Bi single atom + V_Se(top) in free-standing 1T-HfSe2 monolayer, at the transition state for passing through | r²SCAN+rVV10 | signed height from the midplane of the layer, positive above: -0.85 angstrom | Bader charge of Bi: -0.29 e | closest Bi–Se distance: 2.76 angstrom | closest Bi–Hf distance: 2.81 angstrom | deformation energy of the sheet: 4.52 eV
the reaction CH2CCH2* → CH2CCH* + H* on Al/Rh-terminated RhAl(110) | RPBE//rev-vdW-DF2 (remark: not checked against measurements) | ΔE_rxn (species adsorbed separately): -0.25 eV
ζ′-Au5Sn, r2SCAN structure | LAK + Boltzmann transport with a constant mean free path (remark: not checked against measurements) | transverse orbital magnetoresistance Δρ/ρ at Bλ = 100 T nm (averaged over three axes): 2.1 % | transverse orbital magnetoresistance Δρ/ρ at Bλ = 1000 T nm (averaged over three axes): 51 % | longitudinal Lorentz-force magnetoresistance Δρ/ρ_0 (three-axis mean, B × mean free path = 100 T nm): 1.1 % | longitudinal Lorentz-force magnetoresistance Δρ/ρ_0 (three-axis mean, B × mean free path = 1000 T nm): 30 %
one cesium atom on a free-standing graphene sheet with a 21.8° tilt boundary of 5- and 7-membered carbon rings, where it lands | r²SCAN+rVV10 | Bader charge of Cs: 0.90 e | closest Cs–C distance: 3.11 angstrom
the gas-phase reaction AlMe2(OSiH3) → AlMe2 + OSiH3 | CCSD(T)//PBE0-D3(BJ) (remark: not checked against measurements) | enthalpy of bond dissociation at 298 K: 580.7 kJ mol⁻¹
sulfur impurity at the CSL Σ5 (210)[001] symmetric tilt boundary in fcc silver, substituting for Ag 2.5 Å from the boundary plane, one solute atom per 0.75 nm² | r2SCAN (remark: this method missed its lab check) | impurity segregation energy with respect to the substitutional position in bulk Ag (negative = attractive): -0.42 eV
GaN, N interstitial (N(i)), charge 0, spin 1/2, about Cs symmetry, nucleus: Ga with 4 N at 1.89 to 1.94 Å, 2.63 Å from the atom with the most spin, mean of 2 alike | HSE06 (remark: the isotropic part lacks core polarization) | ⁶⁹Ga isotropic hyperfine coupling: 200 MHz | ⁶⁹Ga anisotropic hyperfine parameter b (A∥ = a + 2b): 21.9 MHz
unsupported (11-20) nanosheet of 10 cation layers taken from the wurtzite polymorph of ZnO (P6_3mc), with 1 HF taken up on each face per 29 Å² cell | r²SCAN+rVV10 (remark: not checked against measurements) | average net cation charge from Bader analysis in cation layer 1 from the surface, mean of both surfaces: 1.29 e | average net cation charge from Bader analysis in cation layer 2 from the surface, mean of both surfaces: 1.27 e | average net cation charge from Bader analysis in cation layer 3 from the surface, mean of both surfaces: 1.27 e | average net cation charge from Bader analysis in cation layer 4 from the surface, mean of both surfaces: 1.27 e | average net cation charge from Bader analysis in cation layer 5 from the surface, mean of both surfaces: 1.27 e
Co(0001) surface with an adatom, reaction Co* + CH3COOH(g) → Co(CH3COO)(g) + 0.5 H2(g) at the added Co atom (originally bonded to 3 Co), 1.31 nm² cell | r²SCAN+rVV10 (remark: not checked against measurements; its electronic state is in doubt) | overall ΔE per removed atom: 2.75 eV
baddeleyite-type HfO2, Nb-for-Hf substitution (Nb(Hf)), charge -1, spin 1, about C1 symmetry, nucleus: Nb with 7 O at 2.11 to 2.28 Å, part of the defect and with the most spin | HSE06 (remark: transition-metal guests' couplings missed their lab check; the orbital term is left out, and may be large) | A_dip(⁹³Nb) in the convention A∥ = A_iso + 2A_dip: 25.8 MHz
hafnon (HfSiO4), P-for-Si substitution (P(Si)), net spin 1 μB at charge 0 and 0 μB at charge -1 | r²SCAN + one-dimensional multiphonon theory with HSE06 coupling (remark: one charge is never the lowest (negative U); it has rearranged away from the named sites; one vibration describes it poorly; near or past the s-wave limit, so it only shows fast capture; such values missed their lab check badly, and real capture can be far faster) | σ_n (direct multiphonon, 300 K, q = 0): 2e-12 cm²
Rh, Re-vacancy complex (Vac(Rh)–Re(Rh)), in the lowest form on its migration path | PBEsol (remark: a rival form or path lies close; this method missed its lab check) | Ω_rel: -3.9 Å^3